DFT results

Formula & Symmetry & System & Theory & Remark & Result \\
\hline
beta-Ga2O3 & C2/m & C on O's site next to Sn on Ga's site, in its lowest form at each charge & HSE06 & not checked against measurements & Ω_rel for q = +1 with E_F at the valence-band maximum 11.1 Å^3; relaxation volume ΔV_rel of the +1 charge state, Fermi energy at the conduction band edge 18.6 Å^3; slope of defect formation energy vs. (001) biaxial tensile strain, charge state +1, Fermi level at VBM -346 meV/%; first derivative of the defect formation energy with respect to tensile strain, [100] uniaxial stress, q = +1, Fermi level pinned at the top of the valence band -131 meV/% \\
cubic TaN & No. 225 & decohesion between adjacent (111) planes, cut between atomic planes 1.27 Å apart, with Ta outermost on one side and N on the other, reconstructed in a cell of 3.11 × 5.38 Å & r²SCAN+rVV10 on r²SCAN geometries & not checked against measurements; in r2SCAN the structure is unstable, or nearly so, even before it's strained; may depend on the slab's thickness; the slab may have begun to change phase, so it may depend on the thickness; the clean faces are a reconstruction, which may need heat to form; the slab has begun to turn into another phase & relaxed cleavage energy (sum over both faces, most stable structure found in r2SCAN) 1.439 J m-2 \\
oxygen interstitial defect in a-In-Zn-O, In/Zn = 2/1 & - & at a site where it rests at charge 0 as a peroxide ion, with O bonded to In at 2.11 Å, In at 2.23 Å, and O bonded to Zn at 1.97 Å, In at 2.20 Å & HSE06 & a learned potential made the glass; not checked against measurements, and a related check on crystals missed; one site in one model; includes a lasting rearrangement of the glass & (0/−2) transition level above the valence band 1.23 eV \\
rutile GeO₂ (P42/mnm) doped with W on 6.25% of the Ge sites (2.2×10²¹ cm⁻³) & - & periodic array of neutral dopants, at the undoped r2SCAN lattice, site symmetry mmm, no spin-orbit coupling & r2SCAN & the same calculation in HSE06 missed its lab check; another form is close in energy, and other methods may prefer it; the band is ill-defined, so it's taken as rigid; dopant states pin the Fermi level, so the carrier count is an estimate & Fermi level with the valence band maximum set to zero 2.915 eV; energy upshift ΔE of the fundamental absorption edge 0.476 eV \\
a single Al adatom on monolayer h-BN & - & - & transition-state theory on r²SCAN+rVV10 & this method missed its lab check on barriers; only a scale, as the barrier is under 3 kT & hopping rate per path in the easiest direction at 25 °C 4.2e+11 s⁻¹; hopping rate per path in the easiest direction at 100 °C 5.3e+11 s⁻¹; hopping rate per path in the easiest direction at 250 °C 6.7e+11 s⁻¹; hopping rate per path in the easiest direction at 400 °C 7.7e+11 s⁻¹ \\
a-InGaZnO (In:Ga:Zn = 2:1:3) & - & H atom (neighbours In at 1.78 Å (which has 4 O), In at 2.36 Å (5 O); nearest O at 2.45 and 2.60 Å) at an O vacancy holding two H (charge +2; as one H on metal and a hydroxyl; the missing O was bonded to 3 In and 1 Zn; nearest metals In at 2.0 Å, Zn at 2.3 Å, In at 2.4 Å, In at 2.8 Å and Zn at 2.8 Å) & LAK on r²SCAN geometries & such values missed their lab check, which had only other elements; a learned potential made the glass & ²H quadrupolar coupling constant (C_Q) 0.051 MHz; EFG asymmetry parameter η 0.20 \\
wurtzite GaN & P63mc & In on Ga's site next to a vacancy of Ga, charge 0, spin 3/2, about Cs symmetry, nucleus: Ga with 4 N at 1.92 to 1.95 Å, 5.2 Å from the atom with the most spin, mean of 2 alike & r²SCAN on HSE06 geometries & the isotropic part lacks core polarization; in a test radical the isotropic part was over 25% off the all-electron value & A_iso(⁶⁹Ga) -33.3 MHz; ⁶⁹Ga anisotropic hyperfine parameter b (A∥ = a + 2b) 0.33 MHz \\
uncovered GaP (110) crystal face & - & etch step *PH2 + *PH → *P + PH3(g) (PH3 forming from PH2 and a neighbouring PH; once the site has reacted with 3 HCl), 1.25 nm² cell & r²SCAN+rVV10 & not checked against measurements; the initial surface may have a lower form & activation energy 1.86 eV \\
C on O's site near the interface of amorphous Al2O3 on bixbyite In2O3(001) & - & 6.2 Å into the bixbyite In2O3 from interface 1 & TASK & one site in one model; a metastable level in HSE06; a nearby site is lower; a lower state of another sort isn't counted; includes a wider rearrangement of the stack; an unsure charge correction; the same calculation in HSE06 missed its lab check & E(+4/+3) − E_V in bixbyite In₂O₃ 1.92 eV \\
H-terminated Ge(110) (one H per surface Ge atom) & - & etch step (*Ge)(*GeH)2GeF + HCl(g) → (*GeH)2GeClF + *GeH (HCl breaking the Ge-Ge back bond), 1.36 nm² cell & rev-vdW-DF2//r²SCAN+rVV10 & not checked against measurements & adsorption energy of the pre-reaction complex (negative if exothermic) -0.31 eV; reaction energy from separated reactants to product -0.22 eV \\
gallium zinc oxide (amorphous, 2 Ga per 1 Zn) & - & Ga atom (bonded to 4 O; 3.65 Å from the defect) at an O vacancy (charge 0; the missing O was bonded to 2 Ga and 1 Zn; nearest metals Ga at 1.4 Å, Ga at 1.6 Å, Zn at 2.4 Å, Ga at 3.1 Å and Ga at 3.3 Å) & r2SCAN & such values missed their lab check; a learned potential made the glass & C_Q(⁷¹Ga) 13.7 MHz; EFG asymmetry parameter η 0.75 \\
amorphous InGaZnO4 with 6.9 OH per nm² & - & adsorbed product of the step O-H* + O-AlEt2* → (O)2AlEt* + C2H6 (earlier: AlEt3 monomer binds at O-H and loses Et as C2H6), coverage 0.86 per nm² & r²SCAN on r²SCAN+rVV10 geometries & one small patch, and a learned potential made the glass; the surface is metastable, as it has a lower form; the product may have lower forms & adsorption-induced vacuum level shift ΔE_vac (relative to the surface without adsorbate) 0.18 eV \\
gaseous Cu(nacnac)(OH2) & - & name: aqua(N,N'-dimethyl-2,4-pentanediiminato)copper & ωB97M-V//ωB97X-D3(BJ) & not checked against measurements; the ion is at best metastable; a dipole-bound anion wouldn't show in this basis & adiabatic EA with the anion optimized to a complex of weakly interacting fragments -0.10 eV \\
HfSSe(S-Hf-Se)/ZrS₂ on sliding AbC AcB → AbC BaC, HfSSe on top and its atoms listed from the bottom & - & sites lettered from the bottom, anions in capitals, strained to a common lattice & optB86b-vdW & not checked against measurements; sensitive to the choice of valence shells & areal interlayer binding energy of the AbC AcB stacked bilayer 20.69 meV/Å²; activation energy for interlayer sliding from AbC AcB stacking 12.46 meV per unit cell; ΔE_b/A for sliding out of AbC AcB stacking 1.073 meV/Å²; activation energy for interlayer sliding from AbC BaC stacking 11.20 meV per unit cell; τ_max for interlayer sliding out of AbC AcB stacking 251 MPa \\
substitutional Hf on the Ir site in amorphous Ir₄₅Ta₅₅ & - & mean over sites & PBEsol on r²SCAN geometries & not checked against measurements; a learned potential made the glass; only 1 site gave a value; sites were chosen for an easy hop of the host's atom & solute–vacancy binding energy for an adjacent Ir vacancy (positive = attraction) -0.01 eV \\
amorphous hydrogenated silicon with 10 at.% hydrogen content (simulated as H₁₂Si₁₀₈) & - & reaction Si-Si + HCl → Si-Cl + H-Si of one molecule with one Si-Si bond, at one 2.29 Å bond picked as typical, with the attacked Si bonded to 1 H and 3 Si, and the leaving Si to 4 Si at angles of 103°, 113° and 123° to the bond & rev-vdW-DF2 on r²SCAN+rVV10 geometries & the same calculation in r2SCAN+rVV10 missed its lab check on reaction energies; a learned potential made the glass; other bonds change too; some cells of the glass have a lower form; the attacked bond doesn't fully break & product-state energy with the free molecule plus empty glass as the zero of energy (negative = more stable) 0.57 eV \\